DFT results

Compound	Space group	Method	Result
HgIn2Se2Br3	P-1	r2SCAN+rVV10	bulk modulus 14 GPa
SrPdO3	Pnma	HSE06	theoretical least direct gap 1.29 eV; theoretical band gap with spin-orbit coupling 1.28 eV